Simulation summary

Compound, Space group, Method, Result
MgAsS3, "C2/m, No. 12", r2SCAN+rVV10, average volume of magnesium atoms by Bader partitioning 5.8 Å3; average volume of arsenic atoms by Bader partitioning 14.7 Å3; average volume of sulfur atoms by Bader partitioning 29.5 Å3
ordered Ta0.2Nb0.8Mn, "P4/mmm, No. 123", r2SCAN, CIELAB lightness 84; CIELAB a* -1; color parameter b* 1; CIELAB chroma 1
La2SbTe, P4/mmm, r2SCAN+rVV10, La 5d orbital occupancy per atom 2.1; La 4f orbital occupancy per atom 0.2; La 4f-band center vs. EF (occupied states) -1.99 eV; Sb 5s orbital occupancy per atom 1.5; Sb 5s-band center vs. EF (occupied states) -9.23 eV; Sb 5p orbital occupancy per atom 3.7
Ba4Sn3MoO12, "I4/mmm, No. 139", r2SCAN+U, mean Bader effective charge QB of Ba 1.58 e; mean Bader effective charge QB of Sn 2.59 e; mean Bader effective charge QB of Mo 2.34 e; mean Bader effective charge QB of O -1.37 e
CuSb2F12, "P-1, No. 2", HSE06, calculated minimum direct band gap 4.72 eV; calculated E_gap with SO coupling 4.71 eV
La5Cu3, "P4/mmm, No. 123", r2SCAN, La–Cu nearest-neighbor distance 3.11 Å
La4YCu5, "P4/mmm, No. 123", r2SCAN, bare intraband plasma frequency ħω_p 4.90 eV; lowest principal unscreened plasma frequency 4.16 eV; position of the lowest plasmon resonance 11.52 eV; plasmonic FOM (−Re ε/Im ε) at 633 nm 0.15; solar-weighted absorptance of an optically thick sample 41 %; VLT (10 nm film) 32 %
C22H26CdN8O6, "P-1, No. 2", r2SCAN+SOC, r²SCAN energy gap with spin-orbit interaction 3.56 eV
Co7Ir3, C2/m, r2SCAN, calculated E_gap 0.00 eV
Rb6OsP4, "P6_3mc, No. 186", r2SCAN+rVV10, V/N 34.3 Å^3/atom
NpOCl3, P42/mnm, r2SCAN+rVV10 shifted to the HSE06 gap, calculated E_onset − Eg 0.03 eV; direct absorption onset at α = 10 μm⁻¹ 3.64 eV; direct absorption coefficient at 589 nm 0.00 per μm; theoretical maximum power conversion efficiency of a 0.5 μm thick solar cell from direct absorption 7.6 %
Sc4GeSeS2, "P2/m, No. 10", r2SCAN, bulk modulus B0 91 GPa
CaMgNi10, "Pmmm, No. 47", r2SCAN, V/N 12.9 Å^3/atom
Y6IrCl10, "P-1, No. 2", r2SCAN+rVV10, N_4d(EF) of Y in states/(eV·Y atom) 0.20; N_5d(EF) of Ir in states/(eV·Ir atom) 0.005; N_3p(EF) of Cl in states/(eV·Cl atom) 0.011
V5Ge3, "I4/mcm, No. 140", r2SCAN, magnetic moment per atom 0.00 μB per atom
HfCo3Al2, "P-3m1, No. 164", r2SCAN, Fermi-level DOS including spin-orbit effects 0.27 per eV per atom; atomization energy per atom with SOC 5.03 eV per atom
Sc5Co2Al4, Pbam, r2SCAN, calculated E_gap 0.00 eV
MgIn8Ga2, "Cmmm, No. 65", r2SCAN, reflectance at a wavelength of 450 nm 89 %; reflectance at a wavelength of 550 nm 89 %; reflectance at a wavelength of 633 nm 89 %; reflectance at a wavelength of 650 nm 89 %
FeAuO4, "I4_1md, No. 109", r2SCAN+U, largest sphere-integrated spin magnetisation 3.87 μB; splitting between spin-up and spin-down bands averaged over the top 1 eV of filled states 0.073 eV; mean spin-splitting energy over the first 1 eV of the unoccupied bands 0.10 eV; min E(other magnetic orders) − min E(altermagnetic orders) 40 meV per magnetic atom
K3Rh2O6, R-3, r2SCAN, average volume of potassium atoms by Bader partitioning 20.0 Å3; average volume of rhodium atoms by Bader partitioning 11.0 Å3; average volume of oxygen atoms by Bader partitioning 15.4 Å3
YMg2Zn9, "R-3m, No. 166", r2SCAN, 400–700 nm absorption cross section per volume of a sphere in water in the small-particle limit 9.7 μm²/μm³; 700–1350 nm absorption cross section per volume of a sphere in water in the small-particle limit 3.6 μm²/μm³
Li8Pr7Ge10, "Cmmm, No. 65", r2SCAN, shortest Ge–Ge distance 2.50 Å; Li–Ge nearest-neighbor distance 2.61 Å; shortest Li–Li distance 2.61 Å; Pr–Ge nearest-neighbor distance 3.13 Å; Li–Pr nearest-neighbor distance 3.15 Å
La2AgZn2, "P4/mbm, No. 127", r2SCAN, EFG Vzz (La) -12.9 ×10²¹ V/m²; La-site field-gradient asymmetry parameter 0.77; La quadrupolar coupling magnitude 64.3 MHz; highest-frequency La NQR line 12.9 MHz; EFG Vzz (Ag) 7.87 ×10²¹ V/m²; Ag-site field-gradient asymmetry parameter 0.00
D022 VPd3, "I4/mmm, No. 139", r2SCAN, E_f -0.28 eV per atom